{"formula": "WSTe", "sg": "R3m", "xc": "PBE+D3(BJ)", "direction-averaged hole mass m_h (harmonic mean) [m0]": 0.767}
{"formula": "ordered Sn0.75Si0.25C", "sg": "P-43m", "xc": "DFT (LDA)", "direction-averaged hole mass m_h (harmonic mean) [m0]": 0.499, "polycrystalline shear modulus in the Voigt-Reuss-Hill approximation [GPa]": 105.7, "E_VRH [GPa]": 260.3, "max. Γ phonon freq. (computed cell) [cm^-1]": 703.4, "formation energy referenced to the F-43m phases of SiC and SnC [meV per atom]": 59.71, "ν_VRH": 0.231}
{"formula": "ZrHf2S4Te2", "sg": "C2/m", "xc": "optB88-vdW", "direction-averaged hole mass m_h (harmonic mean) [m0]": 0.314}
{"formula": "AlAgCl4", "sg": "C2/m", "xc": "PBE+D3(BJ)", "direction-averaged hole mass m_h (harmonic mean) [m0]": 2.998}
{"formula": "WCd2ZnN4", "sg": "Pc", "xc": "DFT-PBEsol", "direction-averaged hole mass m_h (harmonic mean) [m0]": 1.261, "formation energy referenced to the Pmn21 phases of Zn3WN4 and Cd3WN4 [meV per atom]": -1.720}
{"formula": "ZnRbBr3", "sg": "P6_3/mmc", "xc": "RPBE", "remark": "doubtful", "direction-averaged hole mass m_h (harmonic mean) [m0]": 1.587}
{"formula": "AlCuNCl", "sg": "P3m1", "xc": "PBE+D3", "remark": "doubtful", "direction-averaged hole mass m_h (harmonic mean) [m0]": 3.685}
{"formula": "Cs3KTl4O4", "sg": "P1", "xc": "DFT (r2SCAN)", "remark": "doubtful", "direction-averaged hole mass m_h (harmonic mean) [m0]": 1.512}
{"formula": "W2S3Te", "sg": "Pmc21", "case": "sheet, 1 layer", "xc": "vdW-DF-C09", "direction-averaged hole mass m_h (harmonic mean) [m0]": 2.843}
{"formula": "VAlC2", "sg": "R3m", "xc": "DFT-PBE", "direction-averaged hole mass m_h (harmonic mean) [m0]": 1.297}
{"formula": "Hf3S5Se", "sg": "R3", "case": "nanosheet, 1 layer", "xc": "PBE+D3(BJ)", "direction-averaged hole mass m_h (harmonic mean) [m0]": 0.245}
{"formula": "BaSeS", "sg": "Cc", "xc": "PBE+D3", "remark": "doubtful", "direction-averaged hole mass m_h (harmonic mean) [m0]": 1.373}
{"formula": "Ga2TeSe", "sg": "P63mc", "case": "sheet, 3 layers", "xc": "DFT (LDA)", "direction-averaged hole mass m_h (harmonic mean) [m0]": 1.648}
{"formula": "GaB2N2As", "sg": "Cm", "xc": "DFT-PBE", "remark": "doubtful: the gap is so narrow that the bands may be inverted", "direction-averaged hole mass m_h (harmonic mean) [m0]": 0.320}
{"formula": "ordered W0.75Mo0.25S1.5Se0.5", "sg": "Cm", "case": "nanosheet, 1 layer", "xc": "DFT (LDA)", "direction-averaged hole mass m_h (harmonic mean) [m0]": 0.489}
{"formula": "ZrSnF6", "sg": "P2/c", "case": "nanosheet, 2 layers", "xc": "rev-vdW-DF2", "direction-averaged hole mass m_h (harmonic mean) [m0]": 2.305}
{"formula": "PtSnS4", "sg": "P2/m", "xc": "WC", "direction-averaged hole mass m_h (harmonic mean) [m0]": 0.424}
{"formula": "YNaSeS", "sg": "Cm", "xc": "DFT (r2SCAN)", "direction-averaged hole mass m_h (harmonic mean) [m0]": 0.574, "max. Γ phonon freq. (computed cell) [cm^-1]": 258.8, "formation energy referenced to the R-3m phases of NaYS2 and NaYSe2 [meV per atom]": 5.681}
{"formula": "ordered Ba0.5Ca0.5HfO3", "sg": "I-42m", "xc": "DFT (LDA)", "remark": "doubtful", "direction-averaged hole mass m_h (harmonic mean) [m0]": 1.262}
{"formula": "GeO", "sg": "P4/nmm", "case": "nanosheet, 5 layers", "xc": "rev-vdW-DF2", "direction-averaged hole mass m_h (harmonic mean) [m0]": 1.260}
{"formula": "ZnSnSe2", "sg": "R3m", "xc": "revPBE+D3(BJ)", "direction-averaged hole mass m_h (harmonic mean) [m0]": 0.359}
{"formula": "LuY3O6", "sg": "Cm", "xc": "DFT-PBEsol", "direction-averaged hole mass m_h (harmonic mean) [m0]": 0.868, "polycrystalline shear modulus in the Voigt-Reuss-Hill approximation [GPa]": 48.68, "E_VRH [GPa]": 132.1, "max. Γ phonon freq. (computed cell) [cm^-1]": 599.6, "formation energy referenced to the P-3m1 phases of Y2O3 and Lu2O3 [meV per atom]": 1.298, "ν_VRH": 0.357}
{"formula": "ordered Mg0.4Zn0.6S0.6Se0.4", "sg": "R3m", "xc": "DFT-PBEsol", "direction-averaged hole mass m_h (harmonic mean) [m0]": 0.400, "polycrystalline shear modulus in the Voigt-Reuss-Hill approximation [GPa]": 22.70, "E_VRH [GPa]": 60.84, "elastic tensor component C11 [GPa]": 98.30, "elastic tensor component C12 [GPa]": 47.95}
{"formula": "ordered In0.5Ga0.25Sc0.125Al0.125N", "sg": "C2", "xc": "DFT-PBE", "remark": "doubtful", "direction-averaged hole mass m_h (harmonic mean) [m0]": 0.460}
{"formula": "Ge3Sb2Se3Te3", "sg": "Cm", "xc": "DFT (r2SCAN)", "direction-averaged hole mass m_h (harmonic mean) [m0]": 0.223}
{"formula": "ZrSnS4", "sg": "P2/m", "case": "sheet, 2 layers", "xc": "PBE+D3(BJ)", "remark": "doubtful: the gap is so narrow that the bands may be inverted", "direction-averaged hole mass m_h (harmonic mean) [m0]": 0.329}
{"formula": "rhombohedral CrCl3", "sg": "R-3", "case": "nanosheet, 1 layer", "xc": "rev-vdW-DF2", "direction-averaged hole mass m_h (harmonic mean) [m0]": 3.191, "largest atomic spin magnetic moment [Bohr magnetons]": 2.843}
{"formula": "ordered AlAs0.75Sb0.25", "sg": "Pmm2", "xc": "rSCAN", "remark": "doubtful", "direction-averaged hole mass m_h (harmonic mean) [m0]": 0.365}
{"formula": "Ga4Sb2AsP", "sg": "P-42m", "xc": "LAK", "direction-averaged hole mass m_h (harmonic mean) [m0]": 0.085, "formation energy referenced to the P-43m phases of Ga4As3P and Ga4Sb3P [meV per atom]": 22.52}
{"formula": "ilmenite-type MgGeO3", "xc": "DFT (LDA)", "remark": "doubtful", "direction-averaged hole mass m_h (harmonic mean) [m0]": 1.992}
{"formula": "PbGe3Te4", "sg": "Cm", "xc": "revPBE", "direction-averaged hole mass m_h (harmonic mean) [m0]": 0.266}
{"formula": "ordered W0.5Mo0.5S2", "sg": "Cm", "case": "nanosheet, 2 layers", "xc": "DFT (LDA)", "direction-averaged hole mass m_h (harmonic mean) [m0]": 0.899}